Simulation summary

## CoNi$_{5}$Pt$_{6}$ (010) [Cmmm, no. 65], 17.1-Å-thick slab
PBEsol results
work function: 5.4 eV

## CN$_{2}$NbTi$_{2}$ (110) [I4mm, no. 107], 6.4-Å-thick slab
WC results
work function: 3.0 eV

## Cu$_{4}$Sc$_{3}$Si$_{2}$ (10-10) [P-62m, no. 189], 21.9-Å-thick slab
vdW-DF2 results
work function: 3.8 eV

## Au$_{2}$CuNi$_{3}$Sn$_{6}$ (10-10) [P-31m, no. 162], 12.2-Å-thick slab
PBEsol results
work function: 4.6 eV